{"formula": "Mg2RhAu", "sg": "P4/mmm", "xc": "DFT (r2SCAN)", "remark": "metallic, and in good metals electrons carry most of the heat", "Wiedemann–Franz estimate of κe at room temperature [W/(m·K)]": 120, "ratio of bulk modulus to shear modulus": 2.06, "vl [km s⁻¹]": 4.50, "S-wave velocity VS [km s⁻¹]": 2.44, "mean acoustic wave velocity [km s⁻¹]": 2.73, "θD [K]": 323, "κph,min [W/(m·K)]": 0.82}
{"formula": "BaNpO3", "sg": "Pnma, orthorhombic", "xc": "r2SCAN+U", "number of 5p electrons per barium atom in filled states": 5.9, "centre of gravity of the occupied Ba 5p states with respect to the top of the valence band [eV]": -12.24, "number of 6d electrons per neptunium atom in filled states": 1.5, "centre of gravity of the occupied Np 6d states with respect to the top of the valence band [eV]": -3.74, "number of 5f electrons per neptunium atom in filled states": 3.8, "centre of gravity of the occupied Np 5f states with respect to the top of the valence band [eV]": -0.83}
{"formula": "Y3Ir7Zn2", "sg": "R-3m, rhombohedral", "xc": "DFT (r2SCAN)", "bulk modulus B [GPa]": 201}
{"formula": "MnPF", "sg": "P-1, triclinic", "xc": "DFT (r2SCAN)", "mh at 14° to [100] [m_0]": 0.33, "effective hole mass at 20 degrees from the direction perpendicular to the a–c plane [m_0]": 1.0, "mh* (⊥ ab plane) [m_0]": 32}